DFT results

* PmTaO4 [P21/c]: r2SCAN E_form -3.50 eV per atom
* tetragonal Ga₃LiSb₂Se₂ [P4̄m2, tetragonal]: r2SCAN DOS effective mass of electrons mde 0.07 m0, minimum directional electron effective mass 0.07 m0, heaviest principal electron mass 0.11 m0, vertical energy gap from the conduction band edge to the next band up 1.40 eV, density of states effective mass of holes mdh 1.26 m0, mh* along the lightest direction 0.30 m0